Task: estimate the TASK result for interstitial O atom in the vicinity of the a-Al2O3/a-InGaZn4O7 interface (0.6 Å inside amorphous InGaZn4O7 from interface 2, coordinated by 1 In, 1 O and 1 Zn in the 0 charge state and by 1 Al, 2 In and 1 Zn in the -2 state) (remark: one site in one model; shallow levels aren't counted).
Answer: preferred charge state for a Fermi level at the valence band top of amorphous InGaZn4O7 0.00 e and q at EF = E_CBM of amorphous InGaZn4O7 -2 e

Q: What does HISS give for a substitutional As impurity at the O site (As_O) in monoclinic hafnium dioxide (3-fold Hf-coordinated O site, mean distance 2.08 Å, total magnetic moment 0 μB for q = +1 and 1 μB for q = 0) (remark: it has rearranged away from the named sites; a lower electronic state was found; one charge is never the lowest (negative U); the host also self-traps holes; such values missed their lab check)?
A: The photoluminescence linewidth at 0 K for recombination of a valence-band hole with the defect in charge state 0 is 0.47 eV.

Q: What does ωB97X-D3(BJ) give for gaseous WCl6⁻ (doublet, anion of: tungsten hexachloride)?
A: The stockholder (Hirshfeld) charge on W is 0.43 e, the lowest Hirshfeld partial charge on any Cl atom is -0.26 e, the highest net charge on an individual chlorine atom from Hirshfeld population analysis is -0.23 e, the Hirshfeld spin population on the W atom is 0.76, the least positive Hirshfeld spin population of any chlorine atom is 0.03 and the maximum Hirshfeld spin population on a single Cl atom is 0.06.

Q: What does r2SCAN+rVV10 give for β-Si3N4(0001) with 6.0 F and 6.0 NH per nm², after replacing 1.3 N per nm² by 3 F each (1.50 nm² cell) (remark: a rebuilt layer, which a real surface needn't reach)?
A: The average Bader atomic charge before the modification, for lifted surface Si bonded to 2 of the added F is 3.27 e and the average Bader charge after modification on lifted surface Si bonded to 2 added F is 3.35 e.

Task: estimate the ωB97X-D3(BJ) result for gaseous MoH(CH3O)Cp2.
Answer: dipole moment 2.55 D

Task: estimate the r2SCAN+rVV10 result for oxygen-deficient Sc-doped rutile TiO2 (2 Ti-site Sc and 1 O vacancy in 8 f.u.) (SnO2-clamped (110) epitaxial film, most stable arrangement identified, space group Cm, ideal rutile axis convention with a ≤ b) (remark: not checked against measurements; for one orientation of the dopants).
Answer: a-axis length 4.604 Å, b-axis length 4.653 Å, lattice constant c 3.203 Å, cell volume per formula unit 34.31 Å³ and max(abs(α − 90°), abs(β − 90°), abs(γ − 90°)) 0.7 °

Q: What does r2SCAN+rVV10 give for AlMe2(OiPr) adsorbed on bare Ru(0001) (molecular adsorption, coverage 0.99 nm⁻²) (remark: at best metastable, as a reacted form is lower in r2SCAN+rVV10)?
A: The net charge of the adsorbed species by Bader partitioning is 0.25 e and the ΔΦ is -1.28 eV.

Q: What does DFT (r2SCAN) give for Sc at an interstitial site (Sc_i) in diamond cubic elemental silicon (overall spin moment 2 μB when the defect charge is +1, 3 μB when it is 0) (remark: the spin is unsure; such values missed their lab check)?
A: The Franck–Condon shift dFC in charge state +1, from the geometry of charge state 0 is 0.05 eV, the Huang–Rhys S of the final charge state +1 after a vertical transition at the geometry of charge state 0 is 1.7, the energy of the effective phonon mode at charge +1, 1D configuration coordinate for the +1/0 transition is 28 meV, the Franck–Condon shift dFC in charge state 0, from the geometry of charge state +1 is 0.04 eV, the Huang–Rhys S of the final charge state 0 after a vertical transition at the geometry of charge state +1 is 1.6 and the energy of the effective phonon mode at charge 0, 1D configuration coordinate for the +1/0 transition is 27 meV.

Q: What does ωB97X-D3(BJ) give for the gas-phase ligand exchange Cu(dmap)2 + SiH2Cl2 → Cu(dmap)Cl + SiH2ClOCH(CH2N(CH3)2)(CH3) (dmap: 1-dimethylamino-2-propoxide)?
A: The r(Cu–Cl) for the bond formed in the first product is 2.14 Å, the Mayer bond order between the newly bonded Cu and Cl atoms in the first product is 0.95 and the partial atomic charge (Hirshfeld) on Cu in product 1 is 0.57 e.

Task: estimate the r2SCAN+rVV10 result for a Si atom (in Cl3Si; bonded to 3 Cl, and to Rh of the surface) of reacted SiCl4 (split into Cl3Si (on Rh) and Cl (on Rh)) on bare Rh(111) (coverage 1.01 per nm²) (remark: other products may be lower).
Answer: minimum Si–Cl bond length 2.05 Å, Si-Cl bond length (max) 2.16 Å, bond length between adsorbate Si and surface Rh 2.21 Å and height above the topmost non-hydrogen atom of the adsorbate-free surface 2.2 Å

Task: estimate the r2SCAN+rVV10 result for an untwisted (0°) bilayer of SnSe2 atop ZrSe2 under in-plane interlayer translation from AbC AbC to AbC BcA (registry given bottom first, anions in caps, strained to a shared lattice constant a) (remark: not checked against measurements).
Answer: in-plane lattice parameter a 3.804 Å, biaxial strain Δa/a0 of the ZrSe2 sheet 0.32 %, biaxial strain Δa/a0 of the SnSe2 sheet -0.32 %, change in the electrostatic potential discontinuity, top-side minus bottom-side vacuum -51.7 mV, 2D ferroelectric polarization (half the magnitude of the out-of-plane dipole change per area on switching) 0.229 pC/m and interlayer binding energy (in AbC AbC stacking) 17.03 meV/Å²

Task: estimate the detailed balance with unit sticking on optB88-vdW//rev-vdW-DF2 result for NH3 adsorbed on Si-terminated C49-TiSi2(021) (axes a < c < b) (remark: the same calculation in rev-vdW-DF2 missed its lab check on binding energies).
Answer: log10 of the rate constant for desorption in s⁻¹ at 200 °C 9.1, log10 of the rate constant for desorption in s⁻¹ at 300 °C 10.2 and log10 of the rate constant for desorption in s⁻¹ at 400 °C 11.0